HfMoZrWO8 in P2
functional: HSE06
largest local spin magnetic moment μ$_{spin}$: 2.486 Bohr magnetons